DFT results

magnesium zinc fluoride Mg2ZnF6 (P321) by r2SCAN → mean atomic volume 10.9 Å^3/atom
barium iridium silicide BaIr2Si2 (I4/mmm), wavelength: 633, thickness: 10 by r2SCAN → mean absorption cross section per unit volume of a small sphere in water at wavelengths from 400 to 700 nm 17.9 μm² per μm³, mean absorption cross section per unit volume of a small sphere in water at wavelengths from 700 to 1350 nm 5.8 μm² per μm³, mean imaginary relative permittivity ε″ due to interband transitions in the 800–2500 nm range 16.5
cesium niobium molybdenum oxide CsNbMoO6 (P41) by r2SCAN → ρ 4.83 g/cm^3, formation energy with respect to competing phases 7 meV atom⁻¹, crystal binding energy relative to isolated atoms 5.82 eV atom⁻¹
indium niobium tungsten oxide InNbWO6 (Imma) by HSE06 → calculated bandgap energy 3.29 eV